First-principles data

I4/mmm VNi3(112) on R-3m ScAlCO(10-11)
functional: r2SCAN+rVV10
remark: this method failed a lab check: work of separation
work of separation: 3.28 J/m²

WN(0001)/BaSnF6(11-20) interface
functional: r2SCAN+rVV10 with HSE06 band edges
remark: this method failed a lab check: a barrier's change between two metals on one substrate
electron barrier: 0.64 eV
hole barrier: 7.11 eV

HgCdTe2(100) [zincblende (110)]/ZrGeO4(112) interface
functional: r2SCAN+rVV10
work of separation: 0.63 J/m²
shortest distance across: 2.20 Å
interface dipole: -0.60 eV

H as an interstitial at the interface of Mo(110) on 4H-SiC(0001), 1.22×10¹⁴ per cm²
functional: HSE06
remark: a lone dopant may differ; an idealized interface; the same calculation in r2SCAN failed its lab check on Si and Ge
shift of the electron barrier (doped less clean): 0.01 eV

ScZn on ZnO(10-10)
functional: r2SCAN with HSE06 band edges
remark: this method failed its lab check
electron barrier: -0.50 eV
hole barrier: 3.00 eV

Tl(0001)/monolayer WSSe (S side down) contact
functional: r2SCAN+rVV10
unrelaxed work of separation: 0.451 J/m²
spacing: 3.145 Å
work function of the contact: 3.544 eV
change of vacuum level on adding the sheet: 0.031 eV

N-terminated TaN(10−12) (tungsten carbide type) covered by CoAl(110)
functional: r2SCAN+rVV10
work of separation: 2.46 J/m²
work of adhesion (at most twice the metal's surface energy): 2.46 J/m²
contact angle: 95 degrees
spacing: 1.45 Å

TiN(100)/GeSe(100) interface
functional: r2SCAN+rVV10
shortest distance across: 2.83 Å
interface dipole: -0.98 eV